## TiN(111), with a full layer of NH in the places of the next N, surface Ti atom (bonded to 2 N, and to 3 O of the adsorbate; 1.4 Å above the adsorbate-free surface's top heavy atom) beside reacted O3 (split into HO2 (with H from the slab, on Ti) and O (on Ti)), coverage 1.08 per nm²
RPBE ΔSCF on r2SCAN+rVV10 geometries results
remark: its lab check passed, but had no case like this; an idealized termination; its calibration, in a metal, may not carry over; other products may be lower
EB(Ti 2p3/2) (EF = 0, calibrated to one experimental line): 455.18 eV

## Ti₃AlC(001)/m-HfO₂(001)/Ti₃AlC(001) stack, Ti atom (bonded to 2 C at 2.12 to 2.17 Å, 1 O at 2.13 Å and 2 Al at 2.78 to 2.92 Å; bonded to the added C; in the electrode's outer plane) at interstitial C (0.5 Å outside the electrode's outer plane) in a stack
PBEsol ΔSCF on r2SCAN geometries results
remark: atoms' shifts narrowly missed their lab check; one small model of the interface; the stack's own moments are left out
Ti 2p3/2 core-electron binding energy (CEBE) from the Fermi level, with one-line calibration to experiment: 454.80 eV
Ti 2p core-electron binding energy (CEBE) minus its mean inside the electrode without the defect: 0.21 eV
initial-state component of the Ti 2p binding-energy shift, referenced to the average peak position inside the electrode in the defect-free structure: 0.25 eV
screening term of ΔBE(Ti 2p) vs. avg. BE inside the electrode without the defect: -0.04 eV

## bare Ti(0001) slab, surface Ti atom (bonded to 9 Ti, and to C and Co of the adsorbate; 0.2 Å above the adsorbate-free surface's top heavy atom) beside the adsorbed product of the step CoCp(CO)2 → Co(C5H5)(CO)* + CO*, coverage 0.84 per nm²
PBEsol ΔSCF on r2SCAN+rVV10 geometries results
remark: its lab check passed, but had no case like this; the product may have lower forms
EB(Ti 2p3/2) (EF = 0, calibrated to one experimental line): 453.77 eV
Ti 2p3/2 chemical shift referenced to the substrate's own Ti 2p3/2 line: 0.04 eV

## bare C54-TiSi2(001), surface Ti atom (bonded to 8 Si, and to Cl and Mo of the adsorbate; level with the adsorbate-free surface's top heavy atom; one of 2 alike) beside reacted MoCl5 (split into Cl3Mo (on Si and Ti) and 2 × Cl (on Ti)), coverage 0.64 per nm²
PBEsol ΔSCF on r2SCAN+rVV10 geometries results
remark: its lab check passed, but had no case like this; the thin slab distorts; the surface is metastable, as it has a lower form; may be in another magnetic state; its calibration, in a metal, may not carry over; other products may be lower
EB(Ti 2p3/2) (EF = 0, calibrated to one experimental line): 453.94 eV

## hydroxylated (0001) slab of hexagonal La₂O₃ (OH coverage: 10.0 nm⁻²), Ti atom (in C6H18N3Ti; bonded to 3 N, and to 2 O of the surface) of the adsorbed product of the step O-H* + Ti(NMe2)4 → O-Ti(NMe2)3* + HNMe2, coverage 0.83 per nm²
r2SCAN ΔSCF on r2SCAN+rVV10 geometries results
remark: its lab check passed, but had no case like this; one of several forms of this termination; the surface is metastable, as it has a lower form; its calibration, in a metal, may not carry over; the product may have lower forms; a little less sure, as it converged slowly; less sure for a transition metal in a compound
binding energy Eb of the titanium 2p3/2 level with respect to the vacuum level of the surface without adsorbates (calibrated to one measured line): 459.69 eV

## hydroxylated (001) surface of anatase TiO₂ with 4.7 terminal OH groups per nm², surface Ti atom (bonded to 6 O; 1.4 Å below the adsorbate-free surface's top heavy atom) beside reacted XeF2 (split into Xe (with no bond to the surface) and 2 × F (on Ti)), coverage 0.78 per nm²
PBEsol ΔSCF on r2SCAN+rVV10 geometries results
remark: its lab check passed, but had no case like this; the real surface's full reconstruction is left out; its calibration, in a metal, may not carry over; other products may be lower; less sure for a transition metal in a compound
binding energy Eb of the titanium 2p3/2 level with respect to the vacuum level of the surface without adsorbates (calibrated to one measured line): 462.77 eV

## monoclinic HfO2(010) between TiN(001) electrodes with 7.5 more O per nm², Ti atom (bonded to 5 N at 2.08 to 2.17 Å and 1 O at 2.09 Å; bonded to the added O; 4.4 Å into the electrode from the electrode's other outer plane) at interstitial O (2.4 Å into the electrode from the electrode's outer plane) in a stack
PBEsol ΔSCF on r2SCAN geometries results
remark: atoms' shifts narrowly missed their lab check; one small model of the interface; includes a wider rearrangement of the stack
Ti 2p3/2 core-electron binding energy (CEBE) from the Fermi level, with one-line calibration to experiment: 455.58 eV
Ti 2p core-electron binding energy (CEBE) minus its mean inside the electrode without the defect: 0.00 eV
initial-state component of the Ti 2p binding-energy shift, referenced to the average peak position inside the electrode in the defect-free structure: 0.10 eV
screening term of ΔBE(Ti 2p) vs. avg. BE inside the electrode without the defect: -0.10 eV